Formula  Symmetry  System  Theory  Result
AlNi4Zr5(310) slab  No. 83  non-spin-polarized  r2SCAN  surface energy 1.96 J/m²
MgCd4Se5  P3m1  -  HSE06  calculated band gap 1.70 eV